Simulation summary

Q: What does r²SCAN with HSE06 band edges give for H(O) in polar orthorhombic ZrO2 (at the 4a Wyckoff position with 3 Zr + 1 O neighbours, average distance 2.23 Å) (remark: the carriers may be the host's own; a further charge may be stable; this method missed its lab check)?
A: The most positive stable charge is 1 e and the lowest stable charge state is -1 e.

Q: What does HSE06 give for Sb on Mg's site in rutile MgF2 [P42/mnm]?
A: The most positive stable charge is 3 e and the lowest stable charge state is -3 e.

Task: estimate the r²SCAN+rVV10 with HSE06 band edges result for Ru(As) in monoclinic As2Se3 [C2/m, #12] (Wyckoff letter i, multiplicity 4, bonded to 6 Se, mean bond length 2.68 Å) (remark: a further charge may be stable; this method missed its lab check).
Answer: most positive stable charge 1 e

Q: What does HSE06 give for Mo-substitutional Na in freestanding ML 2H-MoS2 (remark: a charge is only barely stable)?
A: The stable charge state, max. is 1 e and the most negative stable charge state is -2 e.

Task: estimate the DD-RSH-CAM result for Si(i) in cubic BP (remark: a lower state may be missing; a further charge may be stable; this method missed its lab check).
Answer: most positive stable charge 2 e and lowest stable charge state 0.00 e

Q: What does HSE06 give for Ge(Hf) in triclinic ordered Hf0.5Zr0.5O2 [P-1, #2] (ordered alloy) (remark: the carriers may be the host's own; a charge may not be stable)?
A: The most positive stable charge is 2 e.

Task: estimate the r²SCAN with HSE06 band edges result for interstitial Mo in wurtzite GaN [P63mc] (remark: a lower state may be missing; a further charge may be stable).
Answer: most positive stable charge 4 e and lowest stable charge state 0.00 e

Q: What does DD-RSH-CAM give for N(i) in tetragonal ordered Ge0.25Si0.75 [P-4m2, #115] (ordered alloy) (remark: a lower state may be missing; a charge may not be stable; this method missed its lab check)?
A: The most positive stable charge is 1 e and the lowest stable charge state is -1 e.

Task: estimate the HSE06 result for Mg(i) in α-Ga2O3 [R-3c, #167] (remark: a further charge may be stable; a lower state may be missing; this method missed its lab check).
Answer: most positive stable charge 2 e and lowest stable charge state 0.00 e

Q: What does r²SCAN with HSE06 band edges give for Be on Al's site in GaAl7N8 [Cm] (an ordered alloy, on the 4b site with 4 N neighbours at a mean 1.89 Å) (remark: a further charge may be stable; this method missed its lab check)?
A: The most positive stable charge is 0.00 e and the lowest stable charge state is -1 e.

Q: What does DD-RSH-CAM give for Ce(Zn) in rhombohedral ZnInGaO4 [R3m, #160] (remark: a further charge may be stable; not checked against measurements)?
A: The most positive stable charge is 2 e and the lowest stable charge state is 0.00 e.

Q: What does HSE06 give for Pt on In's site in zinc-blende InP [F-43m]?
A: The most positive stable charge is 1 e.

Task: estimate the r²SCAN with HSE06 band edges result for Ga(Ce) in ceria (CeO2) (remark: this method missed its lab check).
Answer: most positive stable charge 3 e and lowest stable charge state -1 e

Q: What does r²SCAN+rVV10 with HSE06 band edges give for Cu(Ge) in α-GeSe (remark: this method missed its lab check)?
A: The most positive stable charge is 0.00 e and the lowest stable charge state is -1 e.

Q: What does DD-RSH-CAM give for As(Te) in Te-I (remark: this method missed its lab check)?
A: The most positive stable charge is 0.00 e and the lowest stable charge state is -1 e.

Q: What does r²SCAN with HSE06 band edges give for Mg(B) in zinc-blende BAs (remark: a further charge may be stable; this method missed its lab check)?
A: The most positive stable charge is 0.00 e and the lowest stable charge state is -1 e.

Q: What does r²SCAN with HSE06 band edges give for Gd(Si) in quartz (SiO2) [P3_221, #154] (remark: a charge may not be stable; the carriers may be the host's own; this method missed its lab check)?
A: The most positive stable charge is 3 e.

Q: What does r²SCAN with HSE06 band edges give for Sb(Sr) in cubic perovskite SrTiO3 (remark: a further charge may be stable)?
A: The most positive stable charge is 3 e and the lowest stable charge state is 1 e.

Q: What does HSE06 give for Ta(i) in AlSb (remark: a lower state may be missing; this method missed its lab check)?
A: The most positive stable charge is 2 e and the lowest stable charge state is -1 e.

Q: What does HSE06 give for Cd on Pb's site in PbZrO3 [Pbam] (on the 4h site with 8 O neighbours at a mean 2.73 Å)?
A: The most positive stable charge is 2 e and the lowest stable charge state is -2 e.

Task: estimate the HSE06 result for interstitial Ti in B4C [Cm] (remark: a lower state may be missing; a charge may not be stable; this method missed its lab check).
Answer: most positive stable charge 4 e

Q: What does HSE06 give for Ag(i) in CuAu-ordered Ga0.5Al0.5As (ordered alloy) (remark: a lower state may be missing; this method missed its lab check)?
A: The most positive stable charge is 1 e.

Task: estimate the r²SCAN with HSE06 band edges result for Fe(i) in MgO (remark: a lower state may be missing).
Answer: most positive stable charge 3 e and lowest stable charge state 0.00 e

Task: estimate the HSE06 result for Na(i) in alpha-quartz GeO2 (remark: a lower state may be missing; a further charge may be stable; this method missed its lab check).
Answer: most positive stable charge 1 e and lowest stable charge state 0.00 e

Task: estimate the r²SCAN+rVV10 with HSE06 band edges result for Na(i) in InAs (remark: a lower state may be missing; this method missed its lab check).
Answer: most positive stable charge 1 e and lowest stable charge state 0.00 e

Q: What does r²SCAN with HSE06 band edges give for Y(Si) in zinc-blende Ge0.5Si0.5 (remark: this method missed its lab check)?
A: The most positive stable charge is 1 e and the lowest stable charge state is -1 e.

Task: estimate the r²SCAN with HSE06 band edges result for Hf(Ge) in Ge (remark: a charge may not be stable; a further charge may be stable; this method missed its lab check).
Answer: most positive stable charge 0.00 e and lowest stable charge state -1 e

Task: estimate the DD-RSH-CAM result for Ir(Al) in AlAs (remark: a charge may not be stable).
Answer: most positive stable charge 2 e and lowest stable charge state -2 e

Q: What does DD-RSH-CAM give for Ag(Sc) in monoclinic ordered Sc0.125Al0.875N [Cm, #8] (ordered alloy) (remark: the carriers may be the host's own; a charge may not be stable; a further charge may be stable)?
A: The most positive stable charge is 4 e.

Task: estimate the DD-RSH-CAM result for W(Ta) in B-Ta2O5.
Answer: most positive stable charge 1 e

Task: estimate the DD-RSH-CAM result for B on Se's site in 2H-WSe2 [P63/mmc].
Answer: most positive stable charge 0.00 e and lowest stable charge state -1 e

Task: estimate the DD-RSH-CAM result for P on Nb's site in B-Nb2O5 [C2/c] (remark: the carriers may be the host's own; a charge may not be stable).
Answer: most positive stable charge 4 e